{"compound": "Cu6Al2Si", "space_group": "Immm", "method": "r2SCAN meta-GGA", "lowest plasma frequency of any direction [eV]": 4.75, "highest plasma frequency of any direction [eV]": 6.80, "plasma frequency along a [eV]": 6.34, "plasma frequency along b [eV]": 4.75, "plasma frequency along c [eV]": 6.80, "root-mean-square Fermi velocity [10⁵ m/s]": 8.21}
{"compound": "Ca2Rh3Sb (0001) surface", "space_group": "R-3m", "method": "r2SCAN meta-GGA", "surface energy [J/m²]": 1.21}
{"compound": "GaAlSi2As2", "space_group": "Pmn2_1", "method": "HSE06 hybrid DFT", "least vertical distance from the electrons' band to the next, near its edge, in HSE06, up to 5 eV [eV]": 0.10, "limited density-of-states mass of the electrons in HSE06 [mₑ]": 0.45}
{"compound": "NbV2O3", "space_group": "P4/mmm", "method": "r2SCAN meta-GGA", "energy of formation [eV per atom]": -2.18}